Simulation summary

crystal  space group  system  method  result  experimental value
TiSi₂N₄  R3̄  -  DFT-r2SCAN  average volume per atom 11.5 Å3/atom  -
Ga₅RuO₄  C2/m  -  DFT-r2SCAN  ΔE_f -1.46 eV per atom  -
Ti₃Mn₄AlH  Pmmm  -  DFT-PBEsol  G 78 GPa; elastic modulus (E) 203 GPa  -
MgNpRuO6  P21  -  DFT-r2SCAN  calculated minimum vertical gap between the valence and conduction bands 0.35 eV  -
Hf₃O₄H₄  P2₁/m  element: Hf  r²SCAN, with a core hole  average Hf 4f7/2 binding energy (core-hole method) 16.94 eV; range of Hf 4f7/2 core-level binding energies across sites 0.45 eV  -
Bi₂Se₃  P6₃/m  -  DFT-HSE06  calculated minimum vertical gap between the valence and conduction bands 1.51 eV  Bi2Se3 (tetradymite, R-3m): band gap 0.27 eV (298 K)
Re₂Ru₃Os₃Ir₄  Amm2  -  DFT-r2SCAN  theoretical density 19.92 g cm⁻³; formation energy ΔE_cp relative to the most competing phases 10 meV per atom; crystal binding energy relative to isolated atoms 7.37 eV per atom; density of states at the Fermi energy 0.70 per eV per atom  -
BiOS  Cmce  -  r²SCAN+rVV10  calculated energy gap 0.86 eV  -